gas-phase GaBr<sub>3</sub>⁺ production via e⁻ + GaBr<sub>3</sub>(CO) → GaBr<sub>3</sub>⁺ + CO + 2e⁻
functional: r2SCAN-D4//ωB97X-D3(BJ)
remark: not checked against measurements
0 K thermochemical threshold energy: 10.51 eV

pseudomorphic Al<sub>0.25</sub>Ga<sub>0.75</sub>As/GaAs(001), Ga atom (bonded to 4 As at 2.46 Å; 6.4 Å into the Al0.25Ga0.75As from the interface) in a stack
functional: r2SCAN ΔSCF on HSE06 geometries
remark: atoms' shifts narrowly missed their lab check; one small model of the interface; the alloy is an ordered stand-in; includes this model's interface dipole
Ga 2p chemical shift from the average binding energy in the bulk-like region of the GaAs: 0.04 eV

amorphous multicomponent oxide with In, Ga and Zn cations in a mole ratio of 1:1:4, O atom (bonded to 1 Ga and 2 Zn; 3.56 Å from the defect) at interstitial H (charge +1; as a hydroxyl; nearest metals Ga at 2.4 Å, Zn at 2.6 Å, In at 2.6 Å, Ga at 3.1 Å and Ga at 3.5 Å)
functional: DFT (r2SCAN)
remark: such values missed their lab check; a learned potential made the glass
¹⁷O quadrupolar coupling constant C_Q: 5.15 MHz
η (EFG): 0.55

aqueous AlF<sub>2</sub>(H<sub>2</sub>O)-OAl(OH)<sub>2</sub>(H<sub>2</sub>O) + HF + H<sub>3</sub>O⁺ reaction (Al–O cleavage, Al<sub>2</sub>O<sub>3</sub> cluster model), with 3 extra waters treated explicitly, 1 mol L⁻¹ preassembled etchant, metal first coordinates the incoming group
functional: LC-ωPBE-D3(BJ)/SMD//B3LYP-D4
remark: this method missed its lab check; the change with temperature is unreliable; the metal has fewer neighbors than in many solids, so may react far more easily than its film; the metal may hold too few waters; ωB97M-V's barriers on metals are below measured ones; forms with a further bridge, which can be much lower, were left out
decadic logarithm of the Eyring–Polanyi rate per bond in s⁻¹ at 80 °C with the pre-formed etchant complex at 1 mol dm⁻³: 6.8

the gas-phase dissociative electron attachment e⁻ + ZrF4(OMe2) → ZrF3(OMe2)⁻ + F
functional: B2GP-PLYP-D3(BJ)//ωB97X-D3(BJ)
remark: not checked against measurements
0 K thermochemical threshold energy: 6.31 eV

bare AlN(10-10), surface Al atom (bonded to 3 N, and to N of the adsorbate; level with the adsorbate-free surface's top heavy atom; one of 3 alike) beside the adsorbed product of the step Hf(NMe2)4 → Hf(NMe2)3* + NMe2*, coverage 1.08 per nm²
functional: r2SCAN ΔSCF on r2SCAN+rVV10 geometries
remark: its lab check passed, but had no case like this; the product may have lower forms
E<sub>B</sub>(Al 2p3/2) − E<sub>B</sub>(substrate Al 2p3/2): 0.42 eV
ΔBE_initial(Al 2p3/2) vs. substrate peak: 0.39 eV
Al 2p3/2 final-state shift vs. the substrate line: 0.03 eV

CH<sub>3</sub>F(ads) → CH<sub>3</sub>(ads) + F(ads) on Si-terminated tetragonal WSi<sub>2</sub>(112)
functional: harmonic transition-state theory on RPBE//rev-vdW-DF2
log10 k<sub>f</sub>(200 °C) in s⁻¹: 6.2
log10 k<sub>f</sub>(300 °C) in s⁻¹: 7.2
log10 k<sub>f</sub>(400 °C) in s⁻¹: 7.9
300 °C reverse rate constant per site at unit coverages, log10(k/s⁻¹): -17.8
log10 of the reaction probability per gas-surface collision at 300 °C: -7.5

gas-phase dissociative ionization e⁻ + AsMe2 → AsMe + CH3⁺ + 2 e⁻
functional: PBE0-D3(BJ)//ωB97X-D3(BJ)
remark: not checked against measurements
0 K thermochemical threshold energy: 12.52 eV

isolated slab with 8 metal-atom layers built from bulk P42/nmc ZrO<sub>2</sub> in the (001) orientation, orientation given for a 3.6 × 3.6 × 5.2 Å bulk cell, each surface carrying 2 adsorbed H<sub>2</sub>O per 26 Å²
functional: one-shot HSE06 on r2SCAN+rVV10 orbitals and geometries
remark: not checked against measurements; it may have no barrier to the lower form; sensitive to the arrangement of H; only metastable; the k-mesh can miss a band edge
mean electron affinity χ of the two faces, referenced to the bulk conduction band minimum: 1.77 eV

substrate-free TiO<sub>2</sub> film (tetragonal rutile, P42/mnm) with (101) orientation and 6 layers of cations, cell: 2×1, cell area: 50 Å², H<sub>2</sub>O uptake: 7 per face per cell
functional: r2SCAN+rVV10
remark: not checked against measurements; some molecules are loosely bound and turn easily; sensitive to the arrangement of H; the k-mesh can miss a band edge
EA (bulk band edge, higher-vacuum-level surface): 4.66 eV
χ (bulk CBM, lower-E<sub>vac</sub> side): 4.54 eV

clean (111) surface of platinum, one impact of a neutral 4 eV Xe atom, incidence angle 45° from the surface normal, impact parameters 1.30 and 0.93 Å to two top-layer Pt atoms, slab at 0 K, at peak force on the projectile
functional: r2SCAN+rVV10 on r2SCAN geometries
remark: not checked against measurements; one trajectory, not a mean
PE vs. resting slab + distant projectile: 1.40 eV

tetragonal Mo<sub>2</sub>N in I4<sub>1</sub>/amd, freestanding (100) thin film (t = 0.43 nm), 2 monolayers, 300 K, transport along [001]
functional: PBEsol + non-self-consistent spin-orbit coupling on rescaled r2SCAN geometries
remark: not checked against measurements
Sharvin conductance per unit width with E<sub>F</sub> shifted by -0.2 eV: 3.81 G₀/nm
Sharvin conductance per unit width with E<sub>F</sub> shifted by -0.1 eV: 4.52 G₀/nm
Sharvin conductance per unit width with E<sub>F</sub> shifted by +0.1 eV: 4.75 G₀/nm
Sharvin conductance per unit width with E<sub>F</sub> shifted by +0.2 eV: 4.61 G₀/nm